Simulation summary

compound	symmetry	case	theory	result
MoTeS	F-43m, No. 216	-	r2SCAN+D4	density ρ 6.30 g/cm3; decomposition energy ΔEd (compound minus competing phases) 48 meV per atom; density of states at the Fermi level 0.88 per eV per atom
AuScF4	Imma, No. 74	-	r2SCAN	ΔEf -3.00 eV/atom
TiMoI2Cl4	C2, No. 5	-	r2SCAN+U+rVV10	V/N 29.7 A^3/atom
HgTa3S6	P-62m, No. 189	treated as non-magnetic	r2SCAN	ΔEf -1.06 eV/atom